Computed values

Compound, Space group, System, Method, Remark, Result
nickel disilicide (NiSi2), "Fm-3m, cubic", "free-standing (111) nanofilm (thickness 0.62 nm), 6-atomic-layer slab, both surfaces Si-terminated, unrelaxed spacing of 0.78 Å to the subsurface Ni layer, ordered N adlayer (8 atoms/nm²) on the top surface, T = 300 K, transport along [10-1]", PBEsol on rescaled r²SCAN geometries, not checked against measurements, ballistic conductance per unit width at E − EF = -0.2 eV 4.17 G₀/nm; ballistic conductance per unit width at E − EF = -0.1 eV 3.72 G₀/nm; ballistic conductance per unit width at E − EF = +0.1 eV 3.29 G₀/nm; ballistic conductance per unit width at E − EF = +0.2 eV 3.18 G₀/nm
bare Ru(0001), -, "C atom (bonded to H and 2 C, and to Ru of the surface; one of 5 alike) of intact adsorbed benzaldehyde, coverage 0.99 per nm²", RPBE ΔSCF on r²SCAN+rVV10 geometries, not checked against measurements, "core-level C 1s binding-energy shift (relative to C bonded to H and 2 C in gaseous benzaldehyde, 1.39 and 1.39 Å from its heavy neighbours, after adding the adsorbate-free surface's work function) -1.49 eV"